Computed values

Calculations on neutral antisite Zn on the La sublattice in Ga4 La2 Pt1 Zn3 (P$\bar{4}$m2) (30 atoms per supercell) with DFT (r2SCAN) yield a near-Fermi-level density of states (DOS, window half-width ≈ 0.4 eV) of 0.399 states/eV per atom.
With DFT (r2SCAN), we obtain for Ga substituting for Al (site 1 of 3) in Al3 Ni1 Pt2 (R3m) (site fraction 1/12) a ΔE$_{sub}$ of 0.5 eV.
Calculations on Au2 Co1 Cu1 Sn4 (P3m1) with MS1 (remark: doubtful: it includes the strain energy of another functional's geometry) yield a ΔE$_f$ of -0.2 eV/atom.
With MACE-MPA-0 (machine-learned potential), we obtain for the (100) surface of Ag1 W1 (Cmme) (6.3 Å thick layer) a surface energy γ of 1.8 J/m2.
Calculations on the (110) surface of Ag5Al2 (I4/mmm) (8.7 Å film) with hybrid DFT (HSE06) (remark: doubtful) yield a WF of 4.3 eV.
Calculations on Ir substituting for Ca (site 1 of 2) in Ca3 O8 V2 (C2/m) (site fraction 1/12) with r2SCAN+rVV10 yield a cell spin magnetic moment of 1 Bohr magnetons and a maximum site-projected spin moment of 0.627 Bohr magnetons.
With hybrid DFT (HSE06), we obtain for the (010) surface of Ag1 K2 S4 V1 (Fddd) (16.1 Å thick layer) a surface energy γ of 0.2 J/m2.
Calculations on the (100) surface of Ru1 Si1 Ti1 (Pnma) (12.1 Å thick layer) with DFT (PBEsol) yield a surface energy γ of 2.8 J/m2.
Calculations on a (11$\bar{2}$0)-oriented film of Ag3 Al1 (about 9 Å thick, with gold in place of the outermost silver) with vdW-DF3-opt2 yield a near-Fermi-level density of states (DOS, window half-width ≈ 0.2 eV) of 0.309 states/eV per atom.
Calculations on the (010) surface of C3 Si2 W1 (Imm2) (4.8 Å thick layer) with DFT (PBEsol) yield a near-Fermi-level density of states (DOS, window half-width ≈ 0.2 eV) of 0.138 states/eV per atom.
With DFT-LDA, we obtain for the (111) surface of L12 Ni3Ge (Pm-3m) (10.2 Å film) a WF of 5.2 eV.
With DFT (r2SCAN), we obtain for W substituting for Ta in Pd9 Ta2 Zn1 (P4/mmm) (site fraction 1/8) an a of 3.913 Å, a cell parameter along the c axis of 11.73 Å, a mean dopant-site bond length (CN = 12) of 2.753 Å and an atomic volume change ΔΩ/Ω$_0$ of -0.163 %.
With AM05, we obtain for neutral antisite Sc on the Al sublattice in Al4 Hf1 Sc1 (F$\bar{4}$3m) (48 atoms per supercell) a near-Fermi-level density of states (DOS, window half-width ≈ 0.4 eV) of 0.485 states/eV per atom.
With optPBE-vdW, we obtain for a sheet of LuHCl (R-3m) (3 layers) a near-Fermi-level density of states (DOS, window half-width ≈ 0.2 eV) of 0.141 states/eV per atom.
With hybrid DFT (HSE06), we obtain for Al1 Fe1 Mn1 (I4mm) a near-Fermi-level density of states (DOS, window half-width ≈ 0.2 eV) of 0.328 states/eV per atom, a spin polarization near the Fermi level of -7.83 % and a maximum site-projected spin moment of 3.458 Bohr magnetons.
With r2SCAN+D3(BJ)-ATM, we obtain for Sn substituting for Al (site 3 of 3) in Al4 Au3 Ca2 Mg1 (C222) (site fraction 1/12) a near-Fermi-level density of states (DOS, window half-width ≈ 0.4 eV) of 0.465 states/eV per atom.